{"formula": "amorphous InGaZnO₄ with 6.9 OH/nm²", "case": "band of the bend of OH bonded to two Zn (mixed with the twist of SiH2 bonded to two O; torsion of OH bonded to Si; the higher in wavenumber of 2 such; one mode per cell) at the reacting site after the step O-SiH3* + H2O → O-SiH2(OH)* + H2 (earlier: SiH3(NiPr2) binds at O-H and loses NiPr2 as HNiPr2), 1.2 nm² cell", "xc": "rev-vdW-DF2", "remark": "such values missed their lab check in r2SCAN+rVV10; one small patch, and a learned potential made the glass; the product may have lower forms", "vibrational frequency in the harmonic approximation [cm⁻¹]": 781}
{"formula": "gas-phase dissociation Mo(CO)5(NMe3)⁺ → Mo(CO)5 + NMe3⁺", "xc": "ωB97M-V//ωB97X-D3(BJ)", "remark": "not checked against measurements; far from the other functionals", "ΔE of dissociation at 0 K [eV]": 1.99}
{"formula": "α-Ga2O3 (R-3c) with Ce on 3.12% of the Ga sites (1.3×10²¹ cm⁻³)", "case": "periodic array of neutral dopants, at the undoped r2SCAN lattice, no spin-orbit coupling", "xc": "TASK on r2SCAN geometries", "remark": "not checked against measurements; dopant states pin the Fermi level, so the carrier count is an estimate", "M_tot per dopant [Bohr magnetons]": 0.93, "local spin moment m_Ce [Bohr magnetons]": 0.87, "magnetic moment μ_NN on the neighbors of Ce [Bohr magnetons]": -0.04}
{"formula": "amorphous Ga-Zn-O with Ga:Zn = 1:2", "case": "Zn atom (bonded to 3 O; to 4 O without the defect; 2.67 Å from the defect) at interstitial H (charge -1; as H on metal; nearest metals Zn at 1.7 Å, Ga at 1.7 Å, Zn at 2.7 Å, Zn at 3.0 Å and Zn at 3.1 Å)", "xc": "LAK on r2SCAN geometries", "remark": "such values missed their lab check; a learned potential made the glass; usually not the lowest form at this charge", "⁶⁷Zn NQCC (C_Q) [MHz]": 51.4}
{"formula": "single Hf adatom on the Cu(110) surface", "xc": "transition-state theory on PBEsol with r2SCAN+rVV10's prefactor", "remark": "the same calculation in r2SCAN+rVV10 missed its lab check on barriers; the adatom is metastable, as it's lower once it enters or rearranges the surface; the adatom is partly embedded, or the surface buckles under it; the prefactor is assumed, and may be tenfold off", "single-path hopping rate in the most favorable direction at 25 °C [s⁻¹]": 1.5e+09, "single-path hopping rate in the most favorable direction at 100 °C [s⁻¹]": 6.8e+09, "single-path hopping rate in the most favorable direction at 250 °C [s⁻¹]": 3.7e+10, "single-path hopping rate in the most favorable direction at 400 °C [s⁻¹]": 9.4e+10}
{"formula": "CH₂CC* dissociating to CHCC* + H* on Al/Cu-terminated η2-CuAl(001) (b < c < a)", "xc": "r2SCAN+rVV10//rev-vdW-DF2", "remark": "not checked against measurements", "reaction energy with each species adsorbed separately [eV]": 0.63}
{"formula": "the reaction cyclo[CH(O)CH2CH2CHCHCH2CH2CH]* → cyclo[C(O)CH2CH2CHCHCH2CH2CH]* + H* on Pt(111)", "xc": "rev-vdW-DF2", "remark": "this method missed its lab check; the barrier may be far too high, as the top wasn't joined to the reactant; no saddle, as the path falls straight to the products", "energy of the highest point on the proposed path relative to the adsorbed reactant [eV]": 0.27}
{"formula": "cyclo[CH₂CH₂CH₂CH₂CH]* → cyclo[CH₂CH₂CH₂CHCH]* + H* on Hf/N-terminated HfN(100)", "xc": "RPBE//rev-vdW-DF2", "activation energy (E_a) relative to the adsorbed reactant state [eV]": 1.10}
{"formula": "Ni₂Al₃", "sg": "P3̄m1", "case": "vacancy-assisted vanadium migration, on Al's site, paired with a vacancy of Al", "xc": "PBEsol on r2SCAN geometries", "remark": "not checked against measurements; an upper bound; activation energies built on it missed their lab check", "migration energy in the (001) plane [eV]": 0.80, "upper bound on the barrier to 3D long-range migration, E_m [eV]": 0.99, "energy of the highest solute–vacancy exchange transition state above the lowest-energy solute–vacancy pair [eV]": 0.80}
{"formula": "As substituting for the C atom at a dangling-bond site (three Si back bonds) near the interface between SiO₂ and the polar faces of 4H-SiC", "case": "1.0 Å into the 4H-SiC from interface 2, the C face, (000-1), of 4H-SiC against SiO2", "xc": "DFT-HSE06", "remark": "one site in one model; not checked against measurements", "passivation reaction energy (negative if exothermic) exchanging atoms with grey As and graphite (Fermi level at mid-gap of 4H-SiC) [eV]": -0.39}
{"formula": "a single Cu adatom on Ta(110) with Cr in a quarter of its top layer", "xc": "transition-state theory on r2SCAN+rVV10 with PBEsol's prefactor", "remark": "not checked against measurements; the added element's arrangement is assumed", "single-path hopping rate in the most favorable direction at 25 °C [s⁻¹]": 9600, "single-path hopping rate in the most favorable direction at 100 °C [s⁻¹]": 450000, "single-path hopping rate in the most favorable direction at 250 °C [s⁻¹]": 3.6e+07, "single-path hopping rate in the most favorable direction at 400 °C [s⁻¹]": 4.1e+08}
{"formula": "hydroxylated α-Al2O3(0001), with 15.3 bridging OH per nm²", "case": "surface Al atom (bonded to 5 O; 1.4 Å below the adsorbate-free surface's top heavy atom; one of 2 alike) beside reacted TaBr5 (turned into Br5HOTa (with OH from the slab, with no bond to the surface)), coverage 0.73 per nm²", "xc": "r2SCAN+rVV10", "remark": "other products may be lower", "Al-O bond length (min) [angstrom]": 1.78, "Al-O bond length (max) [angstrom]": 1.91}
{"formula": "h-BN", "case": "Mg–O complex (Mg_{B}–O_{N}), at the measured lattice, charge -1, spin 1/2, about Cs symmetry, nucleus: N with 3 B at 1.45 to 1.50 Å, 4.05 Å from the atom with the most spin, mean of 2 alike", "xc": "DD-PBE0 on HSE06 geometries", "isotropic ¹⁴N hfcc [MHz]": 1.21, "¹⁴N anisotropic hyperfine constant b (A∥ = a + 2b) [MHz]": 0.18, "C_Q(¹⁴N) [MHz]": 0.50, "spin density integrated over the atom's Voronoi cell [electrons]": 0.003}
{"formula": "amorphous Ga-Zn-O with Ga:Zn = 1:5", "case": "O atom (bonded to 3 Zn; 3.72 Å from the defect) at interstitial H (charge -1; as H on metal; nearest metals Zn at 1.6 Å, Zn at 1.8 Å, Zn at 3.1 Å, Zn at 3.2 Å and Ga at 3.3 Å)", "xc": "LAK on r2SCAN geometries", "remark": "such values missed their lab check; a learned potential made the glass; usually not the lowest form at this charge", "¹⁷O quadrupolar coupling constant C_Q [MHz]": 4.31}
{"formula": "isolated Pd atom adsorbed on the bare (101̄0) facet of wurtzite ZnO", "xc": "r2SCAN+rVV10", "remark": "this method missed its lab check on barriers", "E_a for hopping along the fast-diffusion direction [eV]": 0.312, "surface migration energy by the hopping mechanism, second easiest direction [eV]": 0.556}
{"formula": "In-Ga-Zn oxide (amorphous, 2:3:1 metal atomic ratio)", "case": "O atom (bonded to 2 In, 1 Ga and 1 Zn; 2.52 Å from the defect) at interstitial H (charge -1; as H on metal; nearest metals Ga at 1.9 Å, Ga at 2.0 Å, In at 2.0 Å, Zn at 2.6 Å and In at 3.3 Å)", "xc": "LAK on r2SCAN geometries", "remark": "such values missed their lab check; a learned potential made the glass; usually not the lowest form at this charge", "¹⁷O quadrupolar coupling constant C_Q [MHz]": -1.62}
{"formula": "zinc-blende SiGe", "sg": "F-43m", "case": "Sn on Ge's site next to a vacancy of Si, an ordered alloy, charge 0, spin 1, about C3v symmetry, nucleus: Si with 4 Ge at 2.40 Å, 6.09 Å from the atom with the most spin, mean of 6 alike", "xc": "r2SCAN on HSE06 geometries", "remark": "the ground state is unsure; probably depends on the cell's size", "spin density integrated over the atom's Voronoi cell [electrons]": 0.014}
{"formula": "near-interface O vacancy in the Al-doped HfO₂/SiO₂/Si(001) gate stack", "case": "0.5 Å into the amorphous SiO2 from interface 2, the first interface of SiO2 with HfO2", "xc": "DFT-HSE06", "remark": "one site in one model; a metastable level; includes a wider rearrangement of the stack; this method missed its lab check", "(+2/+1) charge transition level above the Si VBM [eV]": 0.74}
{"formula": "aqueous conversion of [Sc(C2H7O7P2)(H2O)6]²⁺ (square antiprismatic, singlet, ligand bound by 2 phosphoryl O, protonated at alcohol O and phosphoryl O ×3) to [Sc(C2H7O7P2)(H2O)7]²⁺ (square antiprismatic, singlet, ligand bound by 1 phosphoryl O, protonated at alcohol O and phosphoryl O ×3)", "case": "balanced by liquid water; ligand, in any protonation state: 1-hydroxyethane-1,1-diphosphonate", "xc": "ωB97M-V/SMD//B3LYP-D4 with 12 explicit outer waters and a learned potential's vibrations", "remark": "not checked against measurements; unsure by about 10 kJ/mol", "standard Gibbs energy change (ΔG°, 25 °C) [kJ/mol]": 35.0}
{"formula": "Si vacancy with added 2 H near the interface of pseudomorphic Si0.75Ge0.25 on Si(001)", "case": "3.4 Å into the Si from interface 1", "xc": "DFT-r2SCAN", "remark": "one site in one model; not checked against measurements", "binding energy (positive if bound) relative to 2 separate atoms of interstitial H 6.8 Å into the Si (Fermi level at mid-gap of Si0.75Ge0.25) [eV]": 4.70, "binding energy (positive if bound) relative to 2 separate atoms of interstitial H 6.8 Å into the Si (Fermi level at the CBM of Si0.75Ge0.25) [eV]": 3.92}
{"formula": "OH-terminated anatase TiO₂(001) (4.7 terminal OH nm⁻²)", "case": "Al atom (bonded to 3 C, and to O of the surface) of intact adsorbed AlMe3, coverage 0.78 per nm²", "xc": "PBEsol ΔSCF on r2SCAN+rVV10 geometries", "remark": "not checked against measurements; the real surface's full reconstruction is left out; at best metastable, as a reacted form is lower", "XPS chemical shift of Al 2p3/2 with respect to Al bound to 3 C in gaseous trimethylaluminium [eV]": -2.01}
{"formula": "monoclinic ZrO₂", "case": "La–Sc complex (La_{Zr}–Sc_{Zr}), charge -1, spin 1/2, about C1 symmetry, nucleus: O with 3 Zr at 2.05 to 2.15 Å, 4.91 Å from the atom with the most spin", "xc": "DD-PBE0 on HSE06 geometries", "remark": "this charge is never the stable one", "a_iso(¹⁷O) [MHz]": -2.80, "¹⁷O anisotropic HFCC A_aniso (A∥ = A_iso + 2A_aniso) [MHz]": -2.82, "C_Q(¹⁷O) [MHz]": -0.54, "spin density integrated over the atom's Voronoi cell [electrons]": 0.016}
{"formula": "polar orthorhombic (Pca21) HfO2 with La on 3.12% of the cation sites and H on 1.56% of the anion sites", "case": "stress-free, one quasi-random Hf31LaO63H cell", "xc": "r2SCAN+rVV10", "cell volume divided by the number of cation sites [Å^3]": 33.41, "average anion off-centering along the polar direction, relative to the fluorite sites [angstrom]": 0.283}
{"formula": "N dangling bond (backed by two Si) near the interface of Si3N4 on GaN(1-100)", "case": "3.4 Å into the amorphous Si3N4 from interface 2, total charge 0, reaction: N• + H2 → N-H + H", "xc": "r2SCAN+rVV10", "remark": "one path at one site in one model; the released atom ends up bonded, not free; more than one step, with one saddle converged; not checked against measurements", "saddle-point energy relative to the neutral dangling bond and H₂ at infinite separation [eV]": 0.43}